Simulation summary

orthorhombic SiGe (010) surface [Ama2, orthorhombic], d_slab = 11.1 Å, hydrogen termination
functional: DFT (r2SCAN)
surface energy γ relative to the bulk crystal and gas-phase H2: 0.562 J/m2